Simulation summary

Compound & Method & Remark & Adatom adsorption energy at the lower step edge, referenced to the isolated atom (negative if bound) [eV] \\
\hline
a single Rh adatom at a B step (with a triangular microfacet), with Zn in every second site of its edge, of Rh(111) & r2SCAN+rVV10 & this method missed its lab check on metal adatoms; the adatom is metastable, as it's lower once it enters or rearranges the surface; the slab's magnetism may be an artefact; the added element's arrangement is assumed & -5.024 \\
stepped Cu(100) with a single Cu adatom and a close-packed step having Sb at every second edge position & DFT (PBEsol) & the same calculation in r2SCAN+rVV10 missed its lab check on metal adatoms; the adatom is metastable, as it's lower once it enters or rearranges the surface; the added element's arrangement is assumed & -3.663 \\
single Ir adatom at an A-type step on Ir(111) with Co in every other edge site & RPBE & the same calculation in r2SCAN+rVV10 missed its lab check on metal adatoms; the adatom is metastable, as it's lower once it enters or rearranges the surface; the added element's arrangement is assumed & -6.056 \\
isolated Ru adatom at the B-type step (triangular microfacet) on Co(0001) & RPBE & the same calculation in r2SCAN+rVV10 missed its lab check on metal adatoms & -4.930 \\